Q: What does HSE06 give for Cs3Tl2GaO6 (C2/m) (-0.75% isotropic strain within the (010) plane)?
A: The average volume per atom is 17 Å3/atom.

Q: What does LDA give for C12H6Se6 (C2/c) (at 2 GPa)?
A: The theoretical minimum direct energy gap is 0.589 eV.

Q: What does optB88-vdW give for TiGeSi2O8 (P3)?
A: The hole effective mass m_h* harmonically averaged over directions is 2.067 m₀.

Q: What does LDA give for TaPt3Se8 (C2/m) (at 8 GPa)?
A: The density of states within about 0.4 eV of the Fermi energy is 0.359 states/eV per atom.

Q: What does SevenNet-0+D3(BJ) (machine-learned potential) give for W2SSe2Te (P3m1) (+1.6% isotropic strain within the (0001) plane)?
A: The E_strained − E_unstrained is 6.580 meV atom⁻¹ and the avg. in-plane stress (+ = tension) is 3.149 GPa.

Task: estimate the r²SCAN result for NiAs-type BaO (P63/mmc).
Answer: optical transition energy (median) 8.053 eV

Task: estimate the r²SCAN result for NaAgCdSeS (P3m1).
Answer: lattice parameter a 4.303 angstrom, c-axis lattice parameter 14.27 angstrom, density ρ 5.144 g cm⁻³, ⟨d_NN⟩ 2.685 angstrom, shortest Ag–neighbor distance in the first coordination shell 2.538 angstrom and maximum distance from Ag to its first-shell neighbors 3.117 angstrom

Q: What does HSE06 give for Zr6SiP2 (P-62m)?
A: The density of states within about 0.2 eV of the Fermi energy is 0.235 states/eV per atom.